r²SCAN+rVV10+SOC predicts that a sheet of Ge4SSe2Te [Pm] (1 layer) has a cleavage energy Ecl of 0.45 J m-2.
optB88-vdW gives a sheet of Nb3Se2 [I4/mmm] (3 layers) (remark: doubtful) a cleavage energy Ecl of 0.44 J m-2.
r²SCAN+D3(BJ) predicts that an atomically thin sheet of tungstenite (WS2) [P6_3/mmc, No. 194] (2L) has a cleavage energy Ecl of 0.48 J m-2.
r²SCAN+D3(BJ) gives an atomically thin sheet of monoclinic ordered In0.875Ga0.125Se [Cm, No. 8] (2L) a cleavage energy Ecl of 0.28 J m-2.